rhombohedral BaBiO3 (space group R-3) by DFT (LDA) (remark: doubtful: the cell's symmetry or starting geometry may have kept it from a lower structure) -> theoretical band gap 0.2 eV